* Al (Fm-3m), S off-centre on a vacant Al site, 108-site supercell: r2SCAN middle principal value of the elastic dipole tensor 4.2 eV, highest principal value of the elastic dipole tensor 4.3 eV